diamond cubic silicon in #227, substitutional Ni impurity (Ni_Si), charge -1, spin 1/2, about Cs symmetry, nucleus: Si with 1 Ni at 2.27 Å and 3 Si at 2.35 to 2.39 Å, 2.27 Å from the atom with the most spin, mean of 2 alike | hybrid DFT (HSE06) (remark: not the lowest state that a search found; the ground state is unsure) | net unpaired spin inside the atomic Voronoi polyhedron 0.090 electrons | Ns↑ − Ns↓ in the atom's PAW sphere 0.011 electrons | l = 1 component of the spin population in the atom's PAW sphere 0.025 electrons